First-principles data

According to r2SCAN+rVV10, EtOH adsorbed on amorphous HfO2 with 6.7 F per nm² (adsorbed as the whole molecule, 0.84 per square nanometre) (remark: one small patch, and a learned potential made the glass; the surface is metastable, as it has a lower form; a bond of the surface opens) has a shortest O(adsorbate)-Hf(surface) bond length of 2.20 Å, a d_min(H···F) for O-H···F hydrogen bonds donated by the adsorbate of 1.65 Å, a largest change in C–O bond distance upon adsorption of 0.028 Å, a largest change in O–H bond distance upon adsorption of 0.023 Å and a largest change in C–H bond distance upon adsorption of -0.010 Å.